Simulation summary

Q: What does DFT-PBEsol give for tetragonal MgCoCu₂B (P4/mmm)?
A: The N(E) within ~0.2 eV of EF is 0.622 states/eV per atom, the Voigt–Reuss–Hill shear modulus is 57.88 GPa, the VRH Young's modulus is 153.4 GPa, the elastic stiffness c11 is 301.8 GPa, the elastic stiffness c12 is 63.80 GPa and the elastic stiffness c13 is 59.10 GPa.

Q: What does r2SCAN-L give for cubic Rh (Fm3̄m) (+1% axial strain in the [110] direction)?
A: The N(E) within ~0.2 eV of EF is 1.410 states/eV per atom, the average vF is 5.732 10⁵ m/s, the strain energy per atom is 1.774 meV atom⁻¹ and the uniaxial stress (tension positive) is 3.881 GPa.